Computed values

Within r²SCAN, FeRh4Al3 in P4/mmm is found to have a mean Bader effective charge QB of Fe of 0.73 e, a mean Bader effective charge QB of Rh of -1.72 e and a mean Bader effective charge QB of Al of 2.05 e.
monoclinic C3H6N4O3 in C2/c, no. 15 was studied in r²SCAN+rVV10, where its mean Bader effective charge QB of C equals 2.01 e, its mean Bader effective charge QB of H equals 0.51 e, its mean Bader effective charge QB of O equals -1.27 e and its mean Bader effective charge QB of N equals -1.33 e.
hexagonal Bi3Rh2 in P63/mmc, no. 194 was studied in r²SCAN, where its mean Bader effective charge QB of Rh equals -0.55 e and its mean Bader effective charge QB of Bi equals 0.37 e.
AgTi2(AsO4)3 in R-3c was studied in r²SCAN, where its mean Bader effective charge QB of Ag equals 0.78 e, its mean Bader effective charge QB of Ti equals 2.45 e, its mean Bader effective charge QB of As equals 2.93 e and its mean Bader effective charge QB of O equals -1.21 e.
Within r²SCAN, tetragonal AlIr2TaCa in I-4m2, no. 119 is found to have a mean Bader effective charge QB of Ca of 1.43 e, a mean Bader effective charge QB of Ta of 1.31 e, a mean Bader effective charge QB of Ir of -2.34 e and a mean Bader effective charge QB of Al of 1.95 e.
Within r²SCAN, hexagonal Pd6BaSb4 in P-6m2, no. 187 is found to have a mean Bader effective charge QB of Ba of 1.22 e, a mean Bader effective charge QB of Pd of -0.34 e and a mean Bader effective charge QB of Sb of 0.20 e.
orthorhombic FeMn in Imma, no. 74 was studied in r²SCAN, where its mean Bader effective charge QB of Mn equals 0.18 e and its mean Bader effective charge QB of Fe equals -0.18 e.
tetragonal AlIn4Mg15 in P4/mmm, no. 123 was studied in r²SCAN, where its mean Bader effective charge QB of Mg equals 1.15 e, its mean Bader effective charge QB of In equals -3.36 e and its mean Bader effective charge QB of Al equals -3.88 e.
Within r²SCAN+rVV10, monoclinic C7H6O2S5 in P21, no. 4 is found to have a mean Bader effective charge QB of C of 0.08 e, a mean Bader effective charge QB of H of 0.08 e, a mean Bader effective charge QB of O of -1.10 e and a mean Bader effective charge QB of S of 0.24 e.
monoclinic CrDyPrN4 in P21/m, no. 11 was studied in r²SCAN, where its mean Bader effective charge QB of Pr equals 2.06 e, its mean Bader effective charge QB of Dy equals 1.99 e, its mean Bader effective charge QB of Cr equals 1.73 e and its mean Bader effective charge QB of N equals -1.44 e.
triclinic C38H36 in P-1, no. 2 was studied in r²SCAN+rVV10, where its mean Bader effective charge QB of C equals -0.03 e and its mean Bader effective charge QB of H equals 0.03 e.
monoclinic VTl2HCl6 in P21/c, no. 14 was studied in r²SCAN+U+rVV10, where its mean Bader effective charge QB of Tl equals 0.78 e, its mean Bader effective charge QB of V equals 1.77 e, its mean Bader effective charge QB of H equals 0.41 e and its mean Bader effective charge QB of Cl equals -0.62 e.
Within r²SCAN, monoclinic Sb2S3O12 in P21/c, no. 14 is found to have a mean Bader effective charge QB of Sb of 2.19 e, a mean Bader effective charge QB of S of 4.07 e and a mean Bader effective charge QB of O of -1.38 e.
KAuH in C2/m was studied in r²SCAN, where its mean Bader effective charge QB of K equals 0.81 e, its mean Bader effective charge QB of Au equals -0.45 e and its mean Bader effective charge QB of H equals -0.37 e.
Within r²SCAN, hexagonal SnNi3La3 in P63/m, no. 176 is found to have a mean Bader effective charge QB of La of 1.23 e, a mean Bader effective charge QB of Ni of -0.67 e and a mean Bader effective charge QB of Sn of -1.69 e.
Within r²SCAN+rVV10, monoclinic PdNi5Te12 in C2/m, no. 12 is found to have a mean Bader effective charge QB of Ni of 0.08 e, a mean Bader effective charge QB of Pd of -0.19 e and a mean Bader effective charge QB of Te of -0.02 e.